| Crystal | Case | Method | Remark | Forward barrier relative to the initial state of the path [eV] | ETS relative to the separated reactants [eV] |
|---|---|---|---|---|---|
| hydroxylated α-cristobalite SiO2(101) (single silanols, 4.9 OH/nm²) | reaction O-H* + BCl3 + NH3 → O-BCl2* + NH3·HCl (first ligand exchange), slab area 1.63 nm² per cell | RPBE//r²SCAN+rVV10 | r2SCAN+rVV10 missed its lab check on barriers; a higher saddle may lie on the way; the saddle covers only a later part of the step | 0.17 | -1.07 |